Simulation summary

## ordered Cu2ZnSi0.5Ge0.5Se4 [Amm2, no. 38]
MVS results
median optical transition energy: 5.281 eV

## ordered RhPSe0.5S0.5 [P2_1, no. 4]
HSE06 hybrid DFT results
median optical transition energy: 4.585 eV
mixing enthalpy with respect to P213 RhPSe and P213 RhPS: 14.90 meV atom⁻¹

## ZnAg2SiS4 [Fmm2, no. 42]
HSE06 hybrid DFT results
median optical transition energy: 7.410 eV

## SrCaGe4O10 [P1]
evGW0@r²SCAN results
median optical transition energy: 12.70 eV

## Cs2TeCl4I2 [I4/mmm, no. 139]
DFT (PBEsol) results
median optical transition energy: 4.592 eV

## CaAg2GeS4 [I222, no. 23]
HSEsol results
median optical transition energy: 6.382 eV

## ScTaO4 [Pnc2, no. 30]
HSE06 hybrid DFT results
median optical transition energy: 9.403 eV

## RhBiS [P213]
DFT (PBEsol) results
median optical transition energy: 1.886 eV